1. NbTaV2Si4 (Pmm2, No. 25): DFT (PBEsol) formation energy -0.38 eV/atom